* MgBe3Te4 (space group P-4m2, no. 115): r2SCAN+rVV10 average volume per atom 24.9 Å3/atom
* TiV2W4Hg (space group P4/nmm): r²SCAN average volume per atom 15.8 Å3/atom
* Ba7PtTi32O72 (space group Amm2, no. 38): r²SCAN average volume per atom 12.4 Å3/atom
* O′3-Na3Ni2SbO6: r2SCAN+U average volume per atom 10.8 Å3/atom
* InTi4N3 (space group P63/mmc, no. 194): r²SCAN average volume per atom 11.8 Å3/atom
* TiTaPd6 (space group P63/mmc, no. 194): r²SCAN average volume per atom 15.0 Å3/atom
* Pt2Ge (space group I4/mmm, no. 139): r²SCAN average volume per atom 16.8 Å3/atom
* K3Bi3Se4S2 (space group P-3m1, no. 164): r²SCAN average volume per atom 29.4 Å3/atom
* Ni2V8O15 (space group C2/c, no. 15): r²SCAN average volume per atom 9.8 Å3/atom
* Tl2Pt2O7 (space group Fd-3m): r²SCAN average volume per atom 12.0 Å3/atom
* Ta37Se30 (space group Pm, no. 6): r2SCAN+D4 average volume per atom 20.5 Å3/atom
* TiAl12 (space group I4/m, no. 87): r²SCAN average volume per atom 15.9 Å3/atom
* La2Hg5Sn3 (space group Cmmm, no. 65): r²SCAN average volume per atom 26.3 Å3/atom
* BaY2Zr6N9 (space group C2/m, no. 12): r²SCAN average volume per atom 13.4 Å3/atom
* bismuth iron garnet (BIG): r2SCAN+U average volume per atom 12.6 Å3/atom
* AlTaO3 (space group Cm, no. 8): r2SCANh average volume per atom 10.4 Å3/atom
* BaLaAu3Zn (space group P21/m, no. 11): r²SCAN average volume per atom 26.0 Å3/atom
* LiBa3Cu5Ag (space group P21/m, no. 11): r²SCAN average volume per atom 25.1 Å3/atom
* VGaAl2 (space group I4/mmm): r2SCAN+rVV10 average volume per atom 14.3 Å3/atom
* Ni6GaO8 (space group Fm-3m): r²SCAN average volume per atom 9.4 Å3/atom
* Ca4LaPd15 (space group P4/mmm, no. 123): r²SCAN average volume per atom 17.4 Å3/atom
* Co2Ni8Pt5 (space group C2/m, no. 12): r²SCAN average volume per atom 12.5 Å3/atom
* Zr2GaC MAX phase: r²SCAN average volume per atom 17.0 Å3/atom
* La2NS (space group Fd-3m): r²SCAN average volume per atom 21.9 Å3/atom